Computed values

[r²SCAN] tetragonal germanium dioxide, arsenic dopant on a germanium site next to a vacancy on the oxygen sublattice, charge +1, atom: As with 5 O at 1.90 to 2.03 Å, part of the defect: As Bader charge q (ground state) = 1.84 e
[LAK ΔSCF on r2SCAN geometries] amorphous InGaZnO4, Ga atom (neighbours O at 1.79, 1.85 and 1.86 Å; H at 1.61 Å; nearest metal Zn at 2.97 Å; 1.61 Å from the defect) at an O vacancy holding one H (charge +1; as H on metal; the missing O was bonded to 2 Ga and 1 Zn; nearest metals Ga at 1.8 Å, Zn at 2.0 Å, Ga at 2.8 Å, In at 2.9 Å and In at 3.4 Å) (remark: not checked against measurements; a learned potential made the glass; includes a lasting rearrangement of the glass; without the cell's charged background, about 0.2 eV higher per unit of positive charge): Ga 2p core-level binding energy shift relative to the Ga average in the defect-free film = -0.16 eV
[B2GP-PLYP-D3(BJ)//ωB97X-D3(BJ)] gas-phase dissociative ionization e⁻ + WO(OMe) → WO + OCH3⁺ (rearranged) + 2 e⁻ (remark: not checked against measurements; a ground state's spin is unsure): thermochemical threshold E_th(0 K) = 11.61 eV
[LAK on r2SCAN geometries] amorphous In-Ga-Zn-O (In:Ga:Zn = 1:3:2), H on metal at an O vacancy holding two H (charge 0) (remark: such values missed their lab check, which had only other elements; a learned potential made the glass; some sites aren't minima in HSE06; some sites include a lasting rearrangement of the glass): absolute ²H quadrupole coupling constant C_Q, averaged over 12 sites = 0.077 MHz, unsigned quadrupolar coupling C_Q of the ²H nucleus, lowest value among 12 sites = 0.041 MHz, maximum magnitude of the ²H quadrupolar coupling constant C_Q over 12 sites = 0.101 MHz, 1σ width of the distribution of ²H quadrupolar coupling (C_Q) magnitudes over 12 sites = 0.017 MHz
[r2SCAN+rVV10] a-SiO2, one H2 molecule, saddle point at a single cell's diffusion bottleneck, in an Si7O7 ring, centered 2.05 Å from the closest atom of the guest-free glass, closest contact d(H–O) = 2.40 Å (remark: a learned potential made the glass): highest harmonic eigenfrequency of the guest with the glass immobilised = 4420 cm^-1, 2nd highest guest harmonic frequency in the frozen-host approximation = 670 cm^-1, rigid-host harmonic frequency ω of guest mode 3 (in descending order of frequency) = 410 cm^-1, 4th highest harmonic frequency from the guest-only partial Hessian = 340 cm^-1, 5th highest harmonic frequency from the guest-only partial Hessian = 260 cm^-1
[r2SCAN+rVV10] aluminum (110) surface, bare before adsorption, with 4.4 × 10¹⁴ N atoms/cm² adsorbed, removal of one surface atom as Al(g), surface unit cell of 0.90 nm² (remark: not checked against measurements; a rebuilt layer, which a real surface needn't reach; an upper bound): E_rem, lowest value among the sites found, any ligands sourced from the surface = 4.03 eV
[r2SCAN with HSE06 band edges] A-lanthanum oxide, titanium dopant on a lanthanum site (remark: less sure for a partly filled d or f shell; r2SCAN misplaces the host's 4f levels; a charge may not be stable; an unsure finite-size correction; the host's gap may be too narrow; this method missed its lab check): (2−/4−) transition level above the valence band = 5.05 eV, (2−/4−) transition level below the conduction band = 0.23 eV, (4−/5−) transition level above the valence band = 5.11 eV, (4−/5−) transition level below the conduction band = 0.18 eV
[HISS] three-Al-backed N dangling-bond trap near the Al2O3-on-Al0.25Ga0.75N(0001) interface, 1.1 Å into the Al0.25Ga0.75N from interface 2, the N face, (000-1), of Al0.25Ga0.75N against Al2O3, total charge +1, reaction: among the atoms of N-H + H on an anion, a step that breaks N-H, Al-O and O-H and forms N-H and O-H (remark: one path at one site in one model; a more direct path may be much lower; not checked against measurements): E_saddle w.r.t. isolated dangling bond (q = 0) + H2(g) + hole at the Al0.25Ga0.75N VB edge = -3.52 eV
[RPBE] surface V_Al on RhAl(111) (CsCl prototype, Al termination), bulk-terminated, minimum-surface-energy termination (remark: the same calculation in r2SCAN missed its lab check on pure metals' adatoms; this ideal face wouldn't be stable in equilibrium): migration energy barrier = 1.27 eV, diffusion activation energy Q = E_f + E_m, stoichiometric crystal at 300 °C = 1.72 eV
[LDA] polar orthorhombic (Pca21) Hf0.5Zr0.5O2 with Ti on 25% of the cation sites, unstressed, one Hf12Zr12Ti8O64 special quasi-random structure, single-domain, long axis labelled 1, positive 3 along the polarization relative to the fluorite parent phase (remark: not checked against measurements): piezoelectric coefficient e33 = -1.88 C/m², piezoelectric coefficient e31 = -2.63 C/m², piezoelectric coefficient e32 = -2.19 C/m², piezoelectric coefficient e15 = -0.55 C/m², piezoelectric coefficient e24 = 0.98 C/m²
[ωB97M-V//ωB97X-D3(BJ)] gaseous Ga(allyl)3, name: tris(allyl)gallium: C 2p contribution to the orbital from which the electron is removed in vertical ionisation = 86 %, Ga 4p contribution to the orbital from which the electron is removed in vertical ionisation = 7 %, r.m.s. radius of the orbital that loses an electron on vertical ionisation = 2.7 Å
[rev-vdW-DF2//r2SCAN+rVV10] bare Mo(110), reaction EtI → I* + C2H5* (EtI = iodoethane), 1.12 nm² cell (remark: not checked against measurements): ΔE, separated reactants → adsorbed products = -3.37 eV